First-principles data

Crystal	Symmetry	System	Theory	Result
Ba8Pt2Pd3	No. 12	neutral palladium-site vacancy (VPd) (site 1 of 2), 26-atom cell	r2SCAN+SOC	electronic density of states near the Fermi level (within about 0.4 eV) 0.577 states/eV per atom
Sc4InAl3N8	R3m	Mg substituting for Sc (site 2 of 4), 25% Mg	r²SCAN	cell length a 3.071 angstrom; unit cell dimension c 60.34 angstrom; average of the 6 shortest interatomic distances from the doping site 2.225 angstrom; ΔV_atom/V_atom -0.922 %